Computed values

With ωB97X-D3(BJ), we obtain for gaseous GeBr⁻ (triplet, anion of: bromogermylidyne radical) a Ge–Br interatomic distance of 2.495 angstrom.
Calculations on gaseous GeBrI2⁻ (singlet, anion of: bromodiiodogermyl radical) with ωB97X-D3(BJ) yield a Ge–Br interatomic distance of 2.436 angstrom, a central atom–ligand distance d(Ge–I) of 2.642 angstrom, a minimum Br-Ge-I angle of 97 °, a widest Br–Ge–I angle of 98 ° and an I–Ge–I valence angle of 98 °.
Calculations on gaseous GeBr3⁺ (singlet, cation of: tribromogermyl radical) with ωB97X-D3(BJ) yield a central atom–ligand distance d(Ge–Br) of 2.189 angstrom and a Br–Ge–Br valence angle of 120 °.